DFT results

crystal, case, theory, remark, energy relative to 0.25 perovskite SrTiO3 + 0.75 perovskite SrSnO3 [meV per formula unit]
perovskite SrTiO3 with 6 Sn for Ti in 8 formula units, "one quasi-random cell, stress-free", HSE06 on r2SCAN+rVV10 geometries, not checked against measurements, 29.4